- the aqueous cleavage of the Si-Ge bond of Si(OSiH3)(GeH3)2-GeH3 (a cluster model of SiGe under its native oxide) by HF, 3 further explicit waters, etchant at 1 mol/L, associative path: r2SCAN-D4/SMD//B3LYP-D4 (remark: this method missed its lab check; the change with temperature is unreliable; ωB97M-V's barriers for Ge and SiGe are far above those from measured etch rates) log10 of the pseudo-first-order Eyring rate constant per bond in s⁻¹ at 80 °C and 1 mol/L etchant -0.5
- H₂O₂-mediated Y–O bond scission in the Y₂O₃ model cluster YF₂(H₂O)-OY(OH)₂(H₂O) in water without cleavage of the etchant's O–O bond, 3 additional explicit waters, etchant concentration 1 mol/L, via initial coordination of the entering group to the metal: LC-ωPBE-D3(BJ)/SMD//B3LYP-D4 (remark: this method missed its lab check; the change with temperature is unreliable; the metal has fewer neighbors than in many solids, so may react far more easily than its film; the metal may hold too few waters; ωB97M-V's barriers on metals are below measured ones; forms with a further bridge, which can be much lower, were left out) log10 of the pseudo-first-order Eyring rate constant per bond in s⁻¹ at 80 °C and 1 mol/L etchant 7.0
- aqueous oxidation of the Si-Si bond of SiH3-SiH3 (a cluster model of silicon) by HO2⁻, with 3 extra water molecules treated explicitly, 1 mol L⁻¹ etchant, oxidation via a multistep mechanism: r2SCAN-D4/SMD//B3LYP-D4 (remark: this method missed its lab check; the change with temperature is unreliable) log10 of the pseudo-first-order Eyring rate constant per bond in s⁻¹ at 80 °C and 1 mol/L etchant 6.8
- H₂O₂-mediated Ga–O bond scission in the Ga₂O₃ model cluster GaF₂(H₂O)-OGa(OH)₂(H₂O) in water without cleavage of the etchant's O–O bond, 3 additional explicit waters, etchant concentration 1 mol/L, via initial coordination of the entering group to the metal: r2SCAN-D4/SMD//B3LYP-D4 (remark: this method missed its lab check; the change with temperature is unreliable; the metal has fewer neighbors than in many solids, so may react far more easily than its film; the metal may hold too few waters; ωB97M-V's barriers on metals are below measured ones; forms with a further bridge, which can be much lower, were left out) log10 of the pseudo-first-order Eyring rate constant per bond in s⁻¹ at 80 °C and 1 mol/L etchant 6.4